PBE predicts that Mo6CoIr (Pm-3) (-0.75% biaxial strain in the (111) plane) has a net moment of 0.2 μB per atom.

PBE gives orthorhombic FeCo$_{7}$ (Cmm2) (-1% uniaxial strain parallel to [010]) a net moment of 1.7 μB per atom.

LDA gives Al2MnCu (P4/mmm) a net moment of 0.5 μB per atom.

PBEsol predicts that trigonal RhPt$_{2}$Ni (P3m1) (same cell size and shape as CoPt$_{2}$Ni) has a net moment of 0.4 μB per atom.